We ran MS-B86bl on tavorite-type LiNiSO4F and found that its max. atomic spin moment ms is 1.724 μB. When trigonal LaPdHg in #157 is calculated with mBEEF, the DOS within ~0.4 eV of EF is 0.679 states/eV per atom. When an ultrathin sheet of rhombohedral La2PbI2 in #166 (1 layer) is calculated with r2SCAN+D3(BJ), the computed minimum direct energy gap is 0.674 eV. We ran SCAN on Bi substituting for Sc in Sc4C3 in I-43d (1 in 16) (remark: doubtful: it includes the strain energy of another functional's geometry) and found that its substitution energy is 4.5 eV. We ran rVV10 on hexagonal SnZnTe2 in #186 and found that its volume per atom is 35 Å^3/atom. When neutral La on the Cd site in orthorhombic CsLaCdTe3 in #63 (36-atom cell, from the pure elements) is calculated with r2SCAN+rVV10 (remark: doubtful: it includes the strain energy of another functional's geometry), the formation energy E_f is -0.7 eV. When the (100) surface of TiVC in I-4m2 (6.2 Å film) is calculated with DFT (PBEsol), the DOS within ~0.2 eV of EF is 0.817 states/eV per atom. We ran hybrid DFT (HSE06) on a neutral S vacancy defect (site 2 of 4) in trigonal MgZn5S4Se2 in #156 (36-atom cell) and found that its computed largest energy gap near the Fermi level is 2.561 eV and its computed HOMO-LUMO energy gap ΔEHL is 2.561 eV. We ran rMS-RPBEl on hexagonal V4AuSiC2 in #187 and found that its computed bandgap is 0.0 eV. We ran MS0 on As at the Sb position in A15 V3Sb (1 in 8) (remark: doubtful: it includes the strain energy of another functional's geometry) and found that its substitution energy is -0.7 eV. When neutral Te on the Mo site (site 2 of 2) in triclinic WMo2VTe8 in #1 (24-atom cell) is calculated with v2-sregTM, the DOS within ~0.4 eV of EF is 0.282 states/eV per atom, the spin polarisation of the electronic states near the Fermi level is 5.04 %, the total spin moment per cell is 1.834 μB and the max. atomic spin moment ms is 1.358 μB. We ran MEAM (force field) on a (100) slab of tetragonal Co6Pd in #139 (3.8 Å film) and found that its γ_surf is 2.2 J m⁻². We ran DFT (PBEsol) on a (100) slab of tetragonal Sr2NiO3Cl in #129 (3.8 Å film) and found that its γ_surf is 0.7 J m⁻². We ran DFT (PBEsol) on a (100) slab of tetragonal SrScIn in #129 (4.9 Å film) and found that its γ_surf is 0.8 J m⁻². When a (10-11) slab of rhombohedral Y4Ru2Ag in #166 (8.2 Å film) is calculated with DFT (r2SCAN), the nearest-neighbor distance averaged over all atoms is 2.753 Å, the film thickness measured between the outermost atomic centers is 6.660 Å and the minimum nearest-neighbour distance is 2.522 Å. When Nb at the Zr position (next to 4 S and 2 Se) in monoclinic ZrSSe in #6 (1 in 8) is calculated with rVV10 (remark: doubtful), the substitution energy is 2.0 eV. We ran DFT (PBEsol) on La substituting for Nb in WC-type NbN in P-6m2 (1 in 18) and found that its substitution energy is 3.7 eV. When a (100) slab of tetragonal Cs2MgCl4 in #139 (5.1 Å film) is calculated with DFT (PBEsol), the γ_surf is 0.2 J m⁻². When a (001) slab of tetragonal Ag3Te2 in #113 (5.1 Å film) is calculated with DFT (PBEsol), the γ_surf is 0.3 J m⁻². We ran hybrid DFT (HSE06) on Sn at the Si position in hexagonal Mn5Si3 in #193 (1 in 12) and found that its DOS within ~0.4 eV of EF is 0.316 states/eV per atom, its spin polarisation of the electronic states near the Fermi level is -28.90 %, its total spin moment per cell is 63.01 μB and its max. atomic spin moment ms is 3.752 μB. We ran r2SCANh on Bi4STeSe4 in Cm (remark: doubtful: it includes the strain energy of another functional's geometry) and found that its energy relative to the composition-weighted average of Bi4STe5 and Bi4SSe5 in their Cm forms is -3.202 meV atom⁻¹. When monoclinic V3W6Cr2 in #12 is calculated with DFT (PBEsol) (remark: without LO-TO splitting), the highest-frequency Γ mode without LO–TO splitting is 318 1/cm. When tetragonal FePt4 in #87 is calculated with HSE12, the magnetization M is 1.1 μB per atom. When a (101) slab of tetragonal InBi in #129 (6.9 Å film) is calculated with DFT (PBEsol), the γ_surf is 0.3 J m⁻². When the (100) surface of SrCuPtGe2 in I-4m2 (10.7 Å film) is calculated with hybrid DFT (HSE06), the computed bandgap is 0.0 eV. We ran DFT (r2SCAN) on a neutral Pd vacancy defect in tetragonal Cs3PdH5 in #127 (36-atom cell) and found that its total spin moment per cell is 0.000 μB and its max. atomic spin moment ms is 0.000 μB. When a (001) slab of monoclinic Ca3Zn2Si4 in #12 (16.2 Å film) is calculated with HISS, the DOS within ~0.2 eV of EF is 0.297 states/eV per atom. When KNaTl2Br4 in P2/m is calculated with B3PW91, the computed largest energy gap near the Fermi level is 4.271 eV and the computed HOMO-LUMO energy gap ΔEHL is 4.271 eV. We ran DFT (r2SCAN) on a neutral Ga vacancy defect (4-fold site) in monoclinic GaI2 in #5 (48-atom cell) and found that its computed HOMO-LUMO energy gap ΔEHL is 0.585 eV. We ran EAM (force field) on tetragonal Pt4NiPd5Cu2 in #139 and found that its volume per atom is 14 Å^3/atom. We ran DFT (LDA) on Au at the Sn position in tetragonal rutile SnO2 (1 in 8) and found that its computed HOMO-LUMO energy gap ΔEHL is 0.000 eV. We ran hybrid DFT (HSE06) on a (001) slab of monoclinic Ti2Nb3N5 in #12 (9.7 Å film) and found that its DOS within ~0.2 eV of EF is 0.274 states/eV per atom.